Computed values

Q: What does PBEsol give for Al4PAs3 (I-42m)?
A: The E$_{form}$ is -0.5 eV per atom.

Task: estimate the PET-MAD-S 1.6 (machine-learned potential) result for orthorhombic YScAl$_3$N$_5$ (Imm2).
Answer: E$_{form}$ -1.5 eV per atom

Q: What does r2SCAN give for trigonal Sn$_2$Ge$_3$Si$_7$ (P3m1)?
A: The E$_{form}$ is 0.1 eV per atom.

Q: What does PET-OMat-S (machine-learned potential) give for AgAuSSe (R3m)?
A: The E$_{form}$ is 0.1 eV per atom.

Task: estimate the RPBE result for monoclinic Ba$_3$Cd$_2$Sb$_4$ (C2/m).
Answer: E$_{form}$ -0.8 eV per atom

Q: What does MACE-MPA-0 (machine-learned potential) give for orthorhombic CrMoB$_4$ (Immm)?
A: The E$_{form}$ is -0.3 eV per atom.

Q: What does PBE give for orthorhombic YSc$_2$Al$_2$N$_5$ (Immm)?
A: The E$_{form}$ is -1.4 eV per atom.

Task: estimate the PBEsol result for rhombohedral Si$_4$C (R3m).
Answer: E$_{form}$ 0.3 eV per atom